Simulation summary

formula & symmetry & system & theory & result \\
\hline
Tl$_{4}$SSe & C2/m, monoclinic & (010) biaxial strain, ε = -2.4% & r²SCAN+rVV10 & density of states N(E) averaged over approximately E$_{F}$ ± 0.2 eV 0.069 states/eV per atom \\
Cu$_{2}$PbSe$_{2}$Te & Imm2, orthorhombic & - & OFR2 & density of states N(E) averaged over approximately E$_{F}$ ± 0.2 eV 0.641 states/eV per atom \\
PdS & P63/mmc & -2% biaxial strain in the (0001) plane & LDA & density of states N(E) averaged over approximately E$_{F}$ ± 0.2 eV 0.472 states/eV per atom; strain energy per atom 6.820 meV per atom; mean in-plane stress σ$_{∥}$ (positive = tensile) -3.342 GPa \\
PtAg3 & I4/mmm & on the lattice of PtZn3 & HSE06 & density of states N(E) averaged over approximately E$_{F}$ ± 0.2 eV 0.221 states/eV per atom; average Fermi velocity 11.75 10⁵ m/s; Voigt–Reuss–Hill shear modulus 62.63 GPa; Young's modulus E in the Hill approximation 175.4 GPa; stiffness matrix element C11 343.9 GPa; stiffness matrix element C12 321.2 GPa \\
La2Cu2Au3 & C2/m & at 1 GPa & PBEsol & density of states N(E) averaged over approximately E$_{F}$ ± 0.2 eV 0.600 states/eV per atom \\
Sc$_{2}$In & I4/mmm, tetragonal & - & AM05 & density of states N(E) averaged over approximately E$_{F}$ ± 0.2 eV 1.169 states/eV per atom; average Fermi velocity 2.203 10⁵ m/s \\
Ag$_{3}$Ru$_{4}$ & R-3m, rhombohedral & (0001) biaxial strain, ε = +2% & r2SCAN & density of states N(E) averaged over approximately E$_{F}$ ± 0.2 eV 0.956 states/eV per atom; strain energy per atom 15.27 meV per atom; mean in-plane stress σ$_{∥}$ (positive = tensile) 8.072 GPa \\
Mn$_{2}$FePtNi$_{2}$ & P4mm, tetragonal & - & PBEsol & density of states N(E) averaged over approximately E$_{F}$ ± 0.2 eV 0.744 states/eV per atom; spin polarisation near the Fermi level -42.88 %; maximum site-projected spin moment 3.478 μB; element-resolved orbital moment for the most magnetic element 0.016 μB \\